Calculated properties

At the r²SCAN level, the (0001) surface plane of ZnBa2TeO6 in #166 (outermost layer half a plane of Zn, subsurface BaO3, from the bulk band edges) shows a VBM depth below vacuum of 4.1 eV.

According to HSE06, the (010) surface plane of TiBa2Se4 in #11 (outermost layer Se, subsurface Ba2TiSe2, from the bulk band edges) has an E_vac − E_CBM of 3.4 eV.

According to HSE06, interstitial H in monazite-type BiPO4 in P21/c has a transition level (1+/1−) above Ev of 4.44 eV and a transition level (1+/1−) below Ec of 0.89 eV.

At the HSE06 level, Zn_i migration in wurtzite beryllium oxide (q=0) shows a ΔEm for migration in the (0 0 1) plane of 1.48 eV.